Calculated properties

transition-state theory on r2SCAN+rVV10 run on H-covered pseudomorphic Si0.75Ge0.25(001)-2×1 with the in-plane lattice of Si, film strain −1.0%, reaction SiH4(g) + H* → SiH3* + H2(g) (exchange with a surface group; the molecule's Si atom gives one of its own H atoms to the leaving group, and takes the surface's) at a surface Si atom, slab model with a 2.36 nm² lateral cell (remark: not checked against measurements; one random arrangement of the alloy) finished: log10 of the rate of crossing the barrier in s⁻¹ (from the gas at 1 Torr, per free site, 400 °C) = -11.5, log10 of the rate of crossing the barrier in s⁻¹ (from the gas at 1 Torr, per free site, 600 °C) = -7.7, log10 of the rate of crossing the barrier in s⁻¹ (from the gas at 1 Torr, per free site, 800 °C) = -5.2, log10 of the rate of crossing the barrier in s⁻¹ (from the gas at 1 Torr, per free site, 1000 °C) = -3.5
transition-state theory on HSE06-D3(BJ)//r2SCAN+rVV10 run on silanol-terminated SiO2(101) in the α-cristobalite structure, α_OH = 4.9 OH/nm² (single silanols only), reaction OH* + MeSO3H → O3SMe* + H2O (surface group's replacement), slab model with a 1.63 nm² lateral cell (remark: not checked against measurements) finished: log10 of the rate of crossing the barrier in s⁻¹ (from the gas at 1 Torr, per free site, 200 °C) = 0.7, log10 of the rate of crossing the barrier in s⁻¹ (from the gas at 1 Torr, per free site, 300 °C) = 0.6, log10 of the rate of crossing the barrier in s⁻¹ (from the gas at 1 Torr, per free site, 400 °C) = 0.6, log10 of the rate constant of crossing the barrier in s⁻¹ (from the adsorbed state, 100 °C) = -1.1, log10 of the rate constant of crossing the barrier in s⁻¹ (from the adsorbed state, 200 °C) = 1.7, log10 of the rate constant of crossing the barrier in s⁻¹ (from the adsorbed state, 300 °C) = 3.6
transition-state theory on RPBE//r2SCAN+rVV10 run on Ge(111), with one Cl on each top Ge atom, etch step (*Ge)3GeCl + HF(g) → (*Ge)3GeF + HCl(g) (HF replacing Cl), 1.25 nm² cell (remark: r2SCAN+rVV10 missed its lab check on barriers) finished: log10 of the rate of crossing the barrier in s⁻¹ (from the gas at 1 Torr, per free site, 25 °C) = -20.5, log10 of the rate of crossing the barrier in s⁻¹ (from the gas at 1 Torr, per free site, 250 °C) = -10.6, log10 of the rate of crossing the barrier in s⁻¹ (from the gas at 1 Torr, per free site, 600 °C) = -5.2
transition-state theory on rev-vdW-DF2//r2SCAN+rVV10 run on Si(110) with a monolayer of H (one on each outermost Si atom), etch step (*Si)(*SiH)SiCl2 + HCl(g) → (*SiH)SiCl3 + *SiH (HCl breaking the Si-Si back bond; once the site has reacted with 1 HCl), simulation box with 1.25 nm² in-plane area (remark: r2SCAN+rVV10 missed its lab check on barriers) finished: log10 of the rate of crossing the barrier in s⁻¹ (from the gas at 1 Torr, per free site, 25 °C) = -18.6, log10 of the rate of crossing the barrier in s⁻¹ (from the gas at 1 Torr, per free site, 250 °C) = -9.4, log10 of the rate of crossing the barrier in s⁻¹ (from the gas at 1 Torr, per free site, 600 °C) = -4.4, log10 of the rate constant of crossing the barrier in s⁻¹ (from the adsorbed state, 25 °C) = -13.2, log10 of the rate constant of crossing the barrier in s⁻¹ (from the adsorbed state, 250 °C) = -2.5
transition-state theory on RPBE//r2SCAN+rVV10 run on hydrogen-passivated Si0.5Ge0.5(100)-2×1 surface with a single H bonded to every dimer atom, etch step (*Ge)2(*GeH)Si(OH) + H2O(g) → (*Ge)2Si(OH)2 + *GeH2 (H2O breaking the Si-Ge dimer bond), fourfold-coordinated Si, initially 1.66 Å from O and 2.39/2.39/2.46 Å from its Ge neighbors, 2.46 Å bond dissociates, 1.22 nm² simulation cell (remark: r2SCAN+rVV10 missed its lab check on barriers; one random arrangement of the alloy) finished: log10 of the rate of crossing the barrier in s⁻¹ (from the gas at 1 Torr, per free site, 25 °C) = -19.8, log10 of the rate of crossing the barrier in s⁻¹ (from the gas at 1 Torr, per free site, 250 °C) = -10.4, log10 of the rate of crossing the barrier in s⁻¹ (from the gas at 1 Torr, per free site, 600 °C) = -5.2, log10 of the rate constant of crossing the barrier in s⁻¹ (from the adsorbed state, 25 °C) = -11.8
transition-state theory on HSE06-D3(BJ)//r2SCAN+rVV10 run on bare rutile TiO2(110), etch step CH3Cl(g) → CH3 (on 1 O) + Cl (on 1 Ti) (CH3Cl breaking its C-Cl bond), 1.15 nm² cell (remark: not checked against measurements; sensitive to the slab's thickness) finished: log10 of the rate of crossing the barrier in s⁻¹ (from the gas at 1 Torr, per free site, 250 °C) = -9.9, log10 of the rate of crossing the barrier in s⁻¹ (from the gas at 1 Torr, per free site, 600 °C) = -5.1, log10 of the rate constant of crossing the barrier in s⁻¹ (from the adsorbed state, 25 °C) = -19.6, log10 of the rate constant of crossing the barrier in s⁻¹ (from the adsorbed state, 250 °C) = -6.1, log10 of the rate constant of crossing the barrier in s⁻¹ (from the adsorbed state, 600 °C) = 1.1
transition-state theory on r2SCAN+rVV10 run on otherwise clean GaN(10-10), reaction In(CH3)3(g) + NH2* → NH(In(CH3)2)* + CH4(g) (exchange with a surface group; the two bonds swap partners) at a surface Ga atom, a neighbouring N bears H, 1.32 nm² cell (remark: not checked against measurements; a lower path may exist; other bonds change too) finished: log10 of the rate of crossing the barrier in s⁻¹ (from the gas at 1 Torr, per free site, 700 °C) = -0.9, log10 of the rate of crossing the barrier in s⁻¹ (from the gas at 1 Torr, per free site, 900 °C) = -0.8, log10 of the rate of crossing the barrier in s⁻¹ (from the gas at 1 Torr, per free site, 1100 °C) = -0.8